Calculated properties

[optB88-vdW] ordered BiScS1.5Te1.5 (Cm, monoclinic): hole mass (harmonic mean over directions) = 0.606 m_e, shear modulus (Hill average) = 19.37 GPa, Young's modulus (Hill average) = 48.76 GPa, highest zone-centre vibration of the computed cell = 264.6 cm⁻¹
[PBE] K2ReI3Cl3 (Fmm2, orthorhombic) (remark: doubtful): hole mass (harmonic mean over directions) = 2.135 m_e, largest spin moment on one atom = 2.193 μB
[PBEsol] SnGe2O6 (C2, monoclinic) (remark: doubtful): hole mass (harmonic mean over directions) = 5.236 m_e
[PBE+D3] CdSnSiGeO7 (P1, triclinic) (remark: doubtful): hole mass (harmonic mean over directions) = 2.864 m_e